First-principles data

With DFT-r2SCAN, we obtain for La2YSi2 (space group #127) a rigidity modulus of 45 GPa and a Young's modulus of 111 GPa.
Calculations on Co3NiAlSi3 (space group P1) with DFT-r2SCAN yield a rigidity modulus of 124 GPa and a Young's modulus of 313 GPa.
Calculations on ScTi5N3 (space group C2/m) with DFT-PBEsol yield a rigidity modulus of 112 GPa and a Young's modulus of 278 GPa.
Calculations on Ca3Pr4C2Br10 (space group #12) with r2SCAN+rVV10 yield a rigidity modulus of 11 GPa and a Young's modulus of 29 GPa.
Calculations on LuUO4 (space group P4/mmm) with DFT-r2SCAN yield a rigidity modulus of 88 GPa and a Young's modulus of 231 GPa.
With DFT-PBEsol, we obtain for CaRh3Zn2 (space group P6/mmm) a rigidity modulus of 56 GPa and a Young's modulus of 148 GPa.
Calculations on Pt2Ta4N3 (space group #194) with DFT-PBEsol yield a rigidity modulus of 145 GPa and a Young's modulus of 375 GPa.
With DFT-r2SCAN, we obtain for SrO2 (space group #15) a rigidity modulus of 31 GPa and a Young's modulus of 82 GPa.
With DFT-r2SCAN, we obtain for Ac3AlTe6 (space group Cmc21) a rigidity modulus of 15 GPa and a Young's modulus of 39 GPa.
In experiments on Fe2O3 (hematite, R-3c), the shear modulus is 91 GPa (298 K) and the Young's modulus is 275 GPa. Calculations on Fe2O3 (space group #61) with r2SCAN+U yield a rigidity modulus of 93 GPa and a Young's modulus of 244 GPa.
Calculations on Zr2MoSi2 (space group #127) with DFT-r2SCAN yield a rigidity modulus of 110 GPa and a Young's modulus of 272 GPa.
With DFT (LDA), we obtain for Pd3Pt3BeSb2 (space group P-62m) a rigidity modulus of 52 GPa and a Young's modulus of 144 GPa.
Calculations on CsLa18O27 (space group #12) with DFT-r2SCAN yield a rigidity modulus of 12 GPa and a Young's modulus of 33 GPa.
Calculations on HfMoB4 (space group #71) with DFT-r2SCAN yield a rigidity modulus of 221 GPa and a Young's modulus of 525 GPa.
With r2SCAN+rVV10, we obtain for NaSrBiO3 (space group #14) a rigidity modulus of 32 GPa and a Young's modulus of 78 GPa.
With r2SCAN+rVV10, we obtain for CsSc17Hf5Se24S12 (space group #10) a rigidity modulus of 17 GPa and a Young's modulus of 43 GPa.
With r2SCAN+rVV10, we obtain for ordered InSe0.75S0.25 (space group #186) a rigidity modulus of 16 GPa and a Young's modulus of 40 GPa.
Calculations on Al2CS (space group #115) with DFT-r2SCAN yield a rigidity modulus of 74.6 GPa and a Young's modulus of 186 GPa.
With r2SCAN+rVV10, we obtain for enargite-type Cu3PS4 a rigidity modulus of 39 GPa and a Young's modulus of 103 GPa.
Calculations on CaSiTeO6 (space group #188) with DFT-r2SCAN yield a rigidity modulus of 62 GPa and a Young's modulus of 160 GPa.
Calculations on TlAlO2(OH)2 (space group Pc) with r2SCAN+rVV10 yield a rigidity modulus of 39 GPa and a Young's modulus of 103 GPa.
Calculations on Na3InO3 (space group #62) with DFT-r2SCAN yield a rigidity modulus of 26 GPa and a Young's modulus of 64 GPa.
Calculations on HfPtSi (space group #62) with DFT-r2SCAN yield a rigidity modulus of 111 GPa and a Young's modulus of 281 GPa.
Calculations on Li9Zn7N8 (space group #216) with DFT-r2SCAN yield a rigidity modulus of 89 GPa and a Young's modulus of 214 GPa.